Calculated properties

manganese disilicide (I4/mmm, tetragonal) | DFT-r2SCAN | formation energy per atom -0.20 eV/atom
Sr2AgZn3 (Fmmm, orthorhombic) | DFT-r2SCAN | formation energy per atom -0.26 eV/atom
SrScGa4 (P6/mmm) | DFT-r2SCAN | formation energy per atom -0.59 eV/atom
La3AlVSe7 (P6_3, hexagonal) | r2SCAN+rVV10 | formation energy per atom -1.91 eV/atom